Calculations on HfSc₃Ga₂Al₂ (C2/m) with MACE-MPA-0 (machine-learned potential) yield a bulk elastic modulus of 83 GPa.
With MACE-MPA-0 (machine-learned potential), we obtain for ordered NiGe₀.₅Si₀.₅ (Pmn2₁) a bulk elastic modulus of 148 GPa.
Calculations on ordered GaP₀.₅As₀.₅ (C2) with PBE yield a bulk elastic modulus of 69 GPa.
With PET-OMat-S (machine-learned potential), we obtain for BaHfGe2Cl (Cc) a bulk elastic modulus of 33 GPa.
Calculations on Sc2PCl3 (P4/mmm) with PET-MAD-S 1.6 (machine-learned potential) yield a bulk elastic modulus of 67 GPa.
With PET-MAD-S 1.6+D3(BJ) (machine-learned potential), we obtain for InGaSSe (R3m) a bulk elastic modulus of 34 GPa.
With SevenNet-0 (machine-learned potential), we obtain for CsRbSb₂O₆ (Fm3̄m) a bulk elastic modulus of 116 GPa.
Calculations on BaCa₂F₆ (P3̄m1) with PBEsol yield a bulk elastic modulus of 74 GPa.